r2SCAN+U predicts that triclinic LiSrLa₇Co₂O₁₆ [P1] has a quadrupole coupling size (Sr) of 23.8 MHz and a highest NQR line (Sr) of 3.86 MHz.
r2SCAN+U predicts that trigonal MnGeTeO₆ [P3̄1c] has a quadrupole coupling size (Ge) of 9.90 MHz, a highest NQR line (Ge) of 1.65 MHz, a field gradient Vzz (Te) of 4.38 ×10²¹ V/m², a field gradient's asymmetry (Te) of 0.00, a field gradient Vzz (O) of -11.2 ×10²¹ V/m² and a field gradient's asymmetry (O) of 0.75.
r2SCAN meta-GGA predicts that monoclinic SrBr₂·2H₂O [C2/c] has a quadrupole coupling size (O) of 8.32 MHz, a highest NQR line (O) of 2.27 MHz, a field gradient Vzz (Br) of -3.77 ×10²¹ V/m², a field gradient's asymmetry (Br) of 0.94, a quadrupole coupling size (Br) of 28.1 MHz and a highest NQR line (Br) of 16.0 MHz.
r2SCAN+U gives triclinic Ca₂MnAl₂Si₄BO₁₆ [P1̄] a quadrupole coupling size (B) of 0.591 MHz and a highest NQR line (B) of 0.324 MHz.
r2SCAN+U gives trigonal CrPaAsO₆ [P3̄1c] a quadrupole coupling size (As) of 2.93 MHz, a highest NQR line (As) of 1.46 MHz, a field gradient Vzz (O) of 10.2 ×10²¹ V/m², a field gradient's asymmetry (O) of 0.56, a quadrupole coupling size (O) of 6.32 MHz and a highest NQR line (O) of 1.80 MHz.
r2SCAN meta-GGA predicts that monoclinic SrCuSbOSe₂ [P2₁/m] has a quadrupole coupling size (Cu) of 8.12 MHz, a highest NQR line (Cu) of 4.41 MHz, a field gradient Vzz (Sb) of -25.5 ×10²¹ V/m², a field gradient's asymmetry (Sb) of 0.17, a quadrupole coupling size (Sb) of 335 MHz and a highest NQR line (Sb) of 100 MHz.
r2SCAN meta-GGA gives tetragonal Pd₂CuGa [P4/mmm] a quadrupole coupling size (Cu) of 17.3 MHz, a highest NQR line (Cu) of 8.66 MHz, a field gradient Vzz (Ga) of -0.89 ×10²¹ V/m², a field gradient's asymmetry (Ga) of 0.00, a quadrupole coupling size (Ga) of 3.66 MHz and a highest NQR line (Ga) of 1.83 MHz.
r2SCAN+U predicts that monoclinic Ba₂CaCr₂F₁₄ [P2/c] has a quadrupole coupling size (Ca) of 4.63 MHz, a highest NQR line (Ca) of 0.938 MHz, a field gradient Vzz (Cr) of -10.1 ×10²¹ V/m², a field gradient's asymmetry (Cr) of 0.46, a quadrupole coupling size (Cr) of 36.6 MHz and a highest NQR line (Cr) of 18.9 MHz.
r2SCAN meta-GGA predicts that tetragonal MgMnPd₁₄ [P4/mmm] has a quadrupole coupling size (Mn) of 1.48 MHz and a highest NQR line (Mn) of 0.443 MHz.
r2SCAN meta-GGA predicts that hexagonal Ba₃AuIn₃Ge₂ [P6̄2m] has a quadrupole coupling size (In) of 104 MHz, a highest NQR line (In) of 17.2 MHz, a field gradient Vzz (Ge) of -19.5 ×10²¹ V/m², a field gradient's asymmetry (Ge) of 0.00, a quadrupole coupling size (Ge) of 92.6 MHz and a highest NQR line (Ge) of 15.4 MHz.
r2SCAN meta-GGA gives NaSO2 [P2/c] a quadrupole coupling size (S) of 23.7 MHz and a highest NQR line (S) of 13.1 MHz.
r2SCAN meta-GGA gives Hf2V3Ni [R-3m] a quadrupole coupling size (V) of 2.83 MHz, a highest NQR line (V) of 0.603 MHz, a field gradient Vzz (Ni) of -1.72 ×10²¹ V/m², a field gradient's asymmetry (Ni) of 0.00, a quadrupole coupling size (Ni) of 6.73 MHz and a highest NQR line (Ni) of 3.37 MHz.
r2SCAN meta-GGA gives tetragonal Mg₄GaSn₂ [I4/mmm] a quadrupole coupling size (Ga) of 41.5 MHz, a highest NQR line (Ga) of 20.7 MHz, a field gradient Vzz (Sn) of -14.6 ×10²¹ V/m² and a field gradient's asymmetry (Sn) of 0.14.
r2SCAN meta-GGA gives tetragonal SrMgAu [P4/nmm] a quadrupole coupling size (Mg) of 0.791 MHz and a highest NQR line (Mg) of 0.237 MHz.
r2SCAN meta-GGA gives trigonal LiPdGaF₆ [P3̄1c] a quadrupole coupling size (Ga) of 4.14 MHz, a highest NQR line (Ga) of 2.07 MHz, a field gradient Vzz (F) of 10.7 ×10²¹ V/m² and a field gradient's asymmetry (F) of 0.62.
r2SCAN+rVV10 gives monoclinic C₁₀H₁₄CuIS₂ [C2/m] a quadrupole coupling size (S) of 38.5 MHz, a highest NQR line (S) of 20.5 MHz, a field gradient Vzz (I) of 32.0 ×10²¹ V/m², a field gradient's asymmetry (I) of 0.40, a quadrupole coupling size (I) of 532 MHz and a highest NQR line (I) of 155 MHz.